r2SCAN meta-GGA run on Ti3Re2Al (space group P4/mmm) finished: ρ = 9.76 g/cm³, formation energy with respect to competing phases = 6 meV per atom, cohesive energy per atom = 5.97 eV/atom, density of states at the Fermi energy = 0.63 per eV per atom
r2SCAN meta-GGA run on Tm3Cu4Si4 (space group Immm, orthorhombic) (remark: 4f moments left out) finished: magnetic moment per atom = 0.00 Bohr magnetons per atom
HSE06 hybrid DFT run on In5P3Te3 (space group Cm, monoclinic) finished: theoretical band gap = 0.99 eV
HSE06 hybrid DFT run on HgH10C6O2 (space group P21/c, monoclinic) finished: theoretical direct gap E_g^dir = 4.32 eV, bandgap calculated with spin–orbit coupling (SOC) = 4.31 eV
r2SCAN meta-GGA run on MnPd12Cu6 (space group R-3, rhombohedral) finished: B_0 = 172 GPa
r2SCAN meta-GGA run on Tb3Au3Ga8 (space group Immm, orthorhombic) finished: ρ = 10.31 g/cm³, formation energy with respect to competing phases = 39 meV per atom, density of states at the Fermi energy = 0.23 per eV per atom
r2SCAN meta-GGA run on MgCu2Ga3 (space group Immm, orthorhombic) finished: volume = 15.5 Å^3/atom
r2SCAN+rVV10 run on Co2B (space group I4/mcm) finished: G-modulus = 136 GPa, elastic modulus = 352 GPa
HSE06 hybrid DFT run on Sr3In(BO3)3 (space group R-3, rhombohedral) finished: theoretical band gap = 5.60 eV
r2SCAN meta-GGA run on Ba3AlO5 (space group I4/mcm, tetragonal), neutral oxygen-site vacancy, O-rich limit finished: defect formation enthalpy ΔH_f = -0.21 eV
r2SCAN+rVV10 run on Be2SnSiP4 (space group I-4, tetragonal) finished: volume = 18.1 Å^3/atom
r2SCAN meta-GGA run on GdZrCu4Si4 (space group P4/mmm, tetragonal), oxygen interstitial finished: E_bind (single O interstitial) = 1.81 eV, effective volume of one added oxygen atom = 8.8 Å^3, difference in total cell magnetic moment (with minus without one interstitial O atom) = 0.00 μ_B